Computed values

ordered In₀.₇₅Ga₀.₂₅N (Cm, #8), (010) slab, 3.5 Å slab by PBE => surface energy per unit area 0.99 J m⁻²